## ZrBiO4 (space group P-1)
r²SCAN results
lattice thermal conductivity along a at 300 K by the Boltzmann equation in r2SCAN: 2.50 W/(m K)
lattice thermal conductivity along b at 300 K by the Boltzmann equation in r2SCAN: 2.34 W/(m K)
lattice thermal conductivity along c at 300 K by the Boltzmann equation in r2SCAN: 2.19 W/(m K)
free path beyond which half of the heat is carried at 300 K by the Boltzmann equation in r2SCAN: 20.7 nm
mean lattice thermal conductivity with one isotope of each element at 300 K by the Boltzmann equation in r2SCAN: 2.35 W/(m K)
share of the heat-carrying phonons' scattering that is by four-phonon collisions at 300 K by the Boltzmann equation in r2SCAN: 7.5 %